First-principles data

Formula; Space group; Case; Method; Result
rhombohedral Pb₂TlLiO₆; R3, no. 146; In(Pb) defect (site 2 of 2), 1/8 substitution; hybrid DFT (HSE06); "theoretical widest gap near the Fermi level 0.634 eV; theoretical gap between filled and empty levels 0.363 eV; net spin moment of the cell 1 μB; largest spin moment on one atom 0.206 μB"
ordered Hf₀.₅Ti₀.₅Ni; -; (112̄0) thin film, approximately 8 Å thick, indexed in the ordered unit cell, with Pd on the outermost Ni sites; DFT (PBEsol); density of states within about 0.2 eV of the Fermi level 0.913 states/eV per atom